Simulation summary

compound; symmetry; case; method; remark; calculated smallest direct gap [eV]
SrMg2Bi2; I4/mmm; ε_biax = -2% in the (001) plane; MN12-SX; -; 1.125
Cd2SnSiP4; I-4; -2.4% biaxial strain in the (110) plane; r²SCAN+SOC; -; 1.560
Sn5S4Te; C2/m; on the lattice of Pb5S4Te; HSE06; -; 0.248
MgC2; C2/m; -; evGW0@PBEsol; -; 5.363
Cu2HgSiSTe2Se; Cm; -; r2SCAN; -; 0.383
HfCl3Br; Pmn21; -; TASK; -; 5.608
GeSiC2; P-4m2; +2.4% biaxial strain in the (001) plane, other dimensions held; TM; -; 1.741
Al7P5Sb2; R3m; -; PBEsol; doubtful: the gap is so narrow that the bands may be crossed or inverted; 0.669